DFT results

ωB97M-V//r2SCAN+rVV10 run on methylated a-SiO₂ (SiOCH model) with 2.8 Si-CH₃ and 1.4 OH per nm², tetrakis(ethylmethylamido)hafnium adsorbed, lateral cell area: 1.45 nm² (remark: not checked against measurements; one patch of a glass that a learned potential made; the slab may have a lower form) finished: molecular adsorption energy (negative if bound) = -1.12 eV